[EAM (force field)] Ti₄Ag in #166: cell volume per atom = 18 Å³ per atom
[r2SCAN meta-GGA] PbHf₃O in #63, -2% biaxial strain in the (010) plane: cell volume per atom = 18 Å³ per atom